Calculated properties

Task: estimate the r2SCAN+rVV10 result for Rb2AgYbCl6 (rubidium silver ytterbium chloride) [Fm-3m].
Answer: volume 28.6 Å³/atom

Q: What does r2SCAN shifted to the HSE06 gap give for Zr2ON2 [P1]?
A: The photon energy at which the direct absorption coefficient reaches 1 μm⁻¹ is 3.34 eV, the calculated absorption onset relative to the band gap is 0.53 eV, the photon energy at which the direct absorption coefficient reaches 10 μm⁻¹ is 3.90 eV, the α_direct at λ = 589 nm is 0.00 per μm and the ideal solar cell efficiency for a 0.5 μm thick absorber with direct absorption only is 2.5 %.

Q: What does r²SCAN give for La2NbIr4Ge3 (lanthanum niobium iridium germanide) [P-4m2]?
A: The absolute value of the nuclear quadrupole coupling constant of niobium is 25.5 MHz and the maximum niobium nuclear quadrupole resonance (NQR) frequency is 4.24 MHz.

Task: estimate the r2SCAN+U result for CLi2MnNaO7P [P-1].
Answer: effective hole mass along a direction 14 degrees from the crystallographic b axis 11 m₀ and hole effective mass at 12° from the normal to the ab plane 13 m₀

Task: estimate the r²SCAN result for ScTiFeSi2 (scandium titanium iron silicide) [C2/m] (remark: metallic, and in good metals electrons carry most of the heat).
Answer: bulk-to-shear modulus ratio 1.34, v_l 7.38 km/s, S-wave velocity V_S 4.51 km/s, Debye-averaged speed of sound 4.98 km/s, Debye temperature T_D 600 K and κ_ph,min 1.5 W/(m·K)

Task: estimate the r2SCAN+U result for Fr2NaVF6 (francium sodium vanadium fluoride) [C2/m].
Answer: V spin moment magnitude (with SOC) 1.54 μ_B and spin contribution to the total magnetic moment with SOC 2.00 μB per formula unit

Q: What does r²SCAN give for intermetallic BaZn3Ga2 [C2/m]?
A: The distance between nearest zinc atoms is 2.45 angstrom, the shortest Zn–Ga bond length is 2.51 angstrom and the shortest Ba–Ga bond length is 3.24 angstrom.

Task: estimate the r²SCAN result for intermetallic Mg2HfZr4 [Cmmm].
Answer: electric field gradient V_zz at Mg -0.83 ×10²¹ V/m², Mg-site field-gradient asymmetry parameter 0.97, absolute value of the nuclear quadrupole coupling constant of magnesium 3.97 MHz, maximum magnesium nuclear quadrupole resonance (NQR) frequency 1.06 MHz, electric field gradient V_zz at Hf 2.15 ×10²¹ V/m² and Hf-site field-gradient asymmetry parameter 0.23